amorphous-phase Zn2SiO4, reaction Zn-O + CH3OH → Zn-OCH3 + H-O of one molecule with one Zn-O bond, at one 2.01 Å bond picked as typical, with the attacked Zn bonded to 4 O, and the leaving O to 1 Si and 3 Zn at angles of 95°, 123° and 135° to the bond, with the molecule beside it, before it reacts; r2SCAN+rVV10 (remark: a learned potential made the glass; other bonds change too); Bader charge of the attacked Zn: 1.32 e; Bader charge of the leaving O: -1.49 e; Bader charge of the molecule's O: -1.22 e; Bader charge of the transferred H: 0.64 e
amorphous-phase InGaZnO4, reaction Zn-O + NH3 → Zn-NH2 + H-O of one molecule with one Zn-O bond, at one 1.97 Å bond picked as typical, with the attacked Zn bonded to 5 O, and the leaving O to 1 Ga, 1 Zn and 1 In at angles of 99° and 126° to the bond, before the molecule comes; r2SCAN+rVV10 (remark: a learned potential made the glass); Bader charge of the attacked Zn: 1.32 e; Bader charge of the leaving O: -1.29 e